Simulation summary

K3BaSe2Cl (P4/mmm, tetragonal), neutral potassium self-interstitial (K_i), 28-atom simulation cell, with respect to the elemental phases by DFT (PBEsol) (remark: doubtful) → defect formation energy 1.07 eV
TaWMo2S8 (Pmm2, orthorhombic), neutral tantalum on the molybdenum site (TaMo) (site 1 of 2), 24-atom simulation cell, with respect to the elemental phases by PET-OMat-S (machine-learned potential) (remark: doubtful: it includes the strain energy of another functional's geometry) → defect formation energy -0.50 eV
half-Heusler TaCoSb, neutral tantalum vacancy (VTa), 24-atom simulation cell, with respect to the elemental phases by PET-MAD-S 1.6 (machine-learned potential) → defect formation energy -2.72 eV
WP (P-6m2, hexagonal), neutral phosphorus on the tungsten site (PW), 36-atom supercell, W-rich conditions by MACE-MPA-0 (machine-learned potential) → defect formation energy 2.73 eV
Ta2O5 (C2/m, monoclinic), neutral tantalum vacancy (VTa), 28-atom supercell, O-rich conditions by DFT (PBE) → defect formation energy 8.11 eV
Ge2PbC3 (P3m1, trigonal), neutral oxygen interstitial (O_i), 24-atom simulation cell, with respect to the elemental phases by TPSS (remark: doubtful: it includes the strain energy of another functional's geometry) → defect formation energy -0.85 eV
Zn2SiO4 phase II, neutral lithium interstitial (Li_i), 28-atom simulation cell, with respect to the elemental phases by DFT-LDA (remark: doubtful: it includes the strain energy of another functional's geometry) → defect formation energy 0.53 eV
AlBN2 (P3m1, trigonal), neutral nitrogen vacancy (VN) (next to 1 B), 36-atom simulation cell, with respect to the elemental phases by PBE+D3(BJ) (remark: doubtful: it includes the strain energy of another functional's geometry) → defect formation energy 4.85 eV
Ba2HfNbO6 (P4/mmm, tetragonal), neutral oxygen vacancy (VO) (next to 1 Hf and 1 Nb), 30-atom simulation cell, with respect to the elemental phases by SevenNet-l3i5 (machine-learned potential) → defect formation energy 6.15 eV
In2Al2BAs5 (P1, triclinic), neutral arsenic on the aluminum site (AsAl) (site 2 of 2), 30-atom simulation cell, with respect to the elemental phases by DFT (PBE) (remark: doubtful: it includes the strain energy of another functional's geometry) → defect formation energy 2.20 eV
In2Ga5P7 (Imm2, orthorhombic), neutral indium vacancy (VIn), 28-atom simulation cell, with respect to the elemental phases by SevenNet-l3i5 (machine-learned potential) → defect formation energy 2.80 eV
Ga3P2As (Cm, monoclinic), neutral gallium vacancy (VGa) (site 4 of 6), 36-atom simulation cell, with respect to the elemental phases by DFT (PBEsol) (remark: doubtful) → defect formation energy 3.43 eV
KFeSe2 (C2/c), neutral K vacancy, 32-atom cell, from the pure elements by RPBE (remark: doubtful: it includes the strain energy of another functional's geometry) → defect formation energy 2.74 eV
ZrGeTe4 (Cmc21, orthorhombic), neutral zirconium vacancy (VZr), 36-atom simulation cell, with respect to the elemental phases by r2SCAN meta-GGA → defect formation energy 5.36 eV
Sb2STe2 (R3m, rhombohedral), neutral sulfur on the antimony site (SSb) (3-fold site), 35-atom simulation cell, with respect to the elemental phases by DFT (PBE) (remark: doubtful: it includes the strain energy of another functional's geometry) → defect formation energy 1.67 eV
MoN (P63/mmc), neutral Mo vacancy (site 1 of 2), 32-atom cell, Mo-rich by DFT (PBE) (remark: doubtful: it includes the strain energy of another functional's geometry) → defect formation energy 0.94 eV
ScInN2 (P2/m), neutral N vacancy (site 4 of 4), 24-atom cell, from the pure elements by PET-OMat-S (machine-learned potential) → defect formation energy 1.63 eV
LiYGa4 (P-6m2, hexagonal), neutral yttrium on the gallium site (YGa) (7-fold site), 36-atom simulation cell, with respect to the elemental phases by MACE-MPA-0 (machine-learned potential) → defect formation energy 1.50 eV
Sc2InGaO6 (R3), neutral Ga interstitial, 40-atom cell, from the pure elements by r2SCAN meta-GGA → defect formation energy 6.05 eV
Sc3InN4 (P4/mmm, tetragonal), neutral scandium vacancy (VSc) (site 2 of 2), 32-atom simulation cell, with respect to the elemental phases by PET-OMat-S (machine-learned potential) → defect formation energy 8.97 eV
LaYAl6 (P-6m2, hexagonal), neutral aluminum vacancy (VAl) (site 1 of 2), 48-atom simulation cell, with respect to the elemental phases by r2SCAN meta-GGA → defect formation energy 1.66 eV
K2CaC2O6 (C2/m, monoclinic), neutral potassium vacancy (VK), 33-atom simulation cell, with respect to the elemental phases by DFT-LDA (remark: doubtful: it includes the strain energy of another functional's geometry) → defect formation energy 4.33 eV
BaSrTiSnO6 (Pmm2, orthorhombic), neutral hydrogen interstitial (H_i), 30-atom simulation cell, with respect to the elemental phases by MACE-MPA-0 (machine-learned potential) → defect formation energy 0.11 eV
K2PdC2 (P-3m1, trigonal), neutral hydrogen interstitial (H_i), 30-atom simulation cell, with respect to the elemental phases by PET-OMat-S (machine-learned potential) → defect formation energy 0.60 eV
Ga8Se7S (P3m1, trigonal), neutral sulfur on the gallium site (SGa) (site 8 of 8), 48-atom simulation cell, with respect to the elemental phases by PBE+D3(BJ) → defect formation energy 2.33 eV
YScN2 (P-1, triclinic), neutral nitrogen vacancy (VN) (next to 3 Sc and 3 Y), 24-atom simulation cell, with respect to the elemental phases by DFT-LDA → defect formation energy 3.94 eV
ReSTe (I-4m2, tetragonal), neutral sulfur on the tellurium site (STe), 24-atom simulation cell, with respect to the elemental phases by DFT (PBEsol) → defect formation energy -0.02 eV
HfSnS4 (Imma, orthorhombic), neutral sulfur vacancy (VS) (next to 1 Hf and 2 Sn), 24-atom simulation cell, with respect to the elemental phases by DFT (PBE) → defect formation energy 0.93 eV
Ga4Al2P3As3 (P3m1, trigonal), neutral phosphorus on the aluminum site (PAl) (next to 4 P), 36-atom simulation cell, with respect to the elemental phases by MACE-MPA-0 (machine-learned potential) → defect formation energy 2.46 eV
GdYSb2 (R-3m, rhombohedral), neutral yttrium vacancy (VY), 28-atom simulation cell, with respect to the elemental phases by PET-OMat-S (machine-learned potential) → defect formation energy 4.67 eV
WO3 (Pm-3m, cubic), neutral tungsten vacancy (VW), 32-atom supercell, W-rich conditions by r2SCAN meta-GGA (remark: doubtful: it includes the strain energy of another functional's geometry) → defect formation energy 19.30 eV
AgSe (F-43m), neutral Se-on-Ag antisite, 32-atom cell, Se-rich by PET-OMAD-S (machine-learned potential) → defect formation energy 0.13 eV